Calculated properties

## Ag diffusion along the coincidence interface of Cu(111) with C-terminated 3C-SiC(-1-1-1), matched at 13:9 surface cells, rotated by 13.9°, SiC strained by -1.4% and -1.4%
DFT-PBEsol results
remark: the same calculation in r2SCAN missed its lab check; an idealized interface
E_m of the substitutional Ag–Cu vacancy pair along [-101]: 0.96 eV
E_m of the substitutional Ag–Cu vacancy pair along [1-21]: 0.96 eV